First-principles data

compound; space group; case; theory; result
DyNiSn; Pnma; -; r2SCAN; "modulus of elasticity in shear 46 GPa; Young's modulus E 120 GPa"
ZrSnTe; P4/nmm; (001) surface; r2SCAN; electron work function 4.71 eV